Cs6Cr2O7 (space group P21/c); r²SCAN; computed V(dE_g/dV): 0.07 eV; band gap pressure coefficient: -2.1 meV per GPa; computed derivative of the smallest direct bandgap with respect to ln V: 0.07 eV; increase in the magnetic moments when the cell volume grows by 1%: 0.10 %